Simulation summary

monoclinic Sn3S2BrCl (Cm, monoclinic) by DFT (PBEsol) -> lowest Γ-point phonon frequency excluding acoustic modes (imaginary reported as negative) 48.17 cm-1
trigonal barium iridium palladium oxide (BaIrPdO6) (P312, trigonal), ε_biax = -0.8% in the (0001) plane by DFT (PBEsol) -> lowest Γ-point phonon frequency excluding acoustic modes (imaginary reported as negative) 87.99 cm-1
CuAgCdGeS2Te2 (C2) by PET-OMat-S (machine-learned potential) -> lowest Γ-point phonon frequency excluding acoustic modes (imaginary reported as negative) 30.69 cm-1
orthorhombic hafnium tungsten nitride (Hf2WN3) (Immm, orthorhombic), same cell size and shape as Hf2CrN3 by PET-OMat-S (machine-learned potential) -> lowest Γ-point phonon frequency excluding acoustic modes (imaginary reported as negative) -156.6 cm-1
Fr2BaCl4 (I4/mmm) by DFT (PBEsol) -> lowest Γ-point phonon frequency excluding acoustic modes (imaginary reported as negative) -38.60 cm-1, ⟨ε∞⟩ 2.550, mean long-wavelength refractive index 1.597, linear birefringence (e-ray index minus o-ray index) 0.033
AgInGeSe4 (I-4), +1.5% uniaxial strain along [001] by DFT-LDA -> lowest Γ-point phonon frequency excluding acoustic modes (imaginary reported as negative) 52.43 cm-1
orthorhombic Zr2NbCo6Sn3 intermetallic (Immm, orthorhombic) by r2SCAN meta-GGA -> lowest Γ-point phonon frequency excluding acoustic modes (imaginary reported as negative) 108.8 cm-1
hexagonal barium zinc germanide (BaZnGe) (P63/mmc, hexagonal) by DFT (PBEsol) -> lowest Γ-point phonon frequency excluding acoustic modes (imaginary reported as negative) 64.59 cm-1